Simulation summary

With ωB97X-D3(BJ), we obtain for the transition state of the gas-phase protolysis Ti(OH)3Br + H2O → Ti(OH)4 + HBr (singlet path) a length of the Ti-Br bond being cleaved of 3.42 Å, a MBO(Ti–Br) for the breaking bond of 0.15, a length of the H-O bond being cleaved of 1.32 Å, a MBO(H–O) for the breaking bond of 0.30, a length of the forming Ti–O bond of 1.92 Å and a Mayer's bond order for the nascent titanium-oxygen bond of 0.71.